Calculated properties

We ran RPBE on r2SCAN+rVV10 geometries on lone Ta adatom on a suspended 1H-MoS2 sheet, one layer thick, strained 6% in biaxial tension, with two nearest S vacancies on opposite surfaces (remark: not checked against measurements; leaving the opening costs more) and found that its energy barrier for passing through the monolayer from the landing site is 1.46 eV.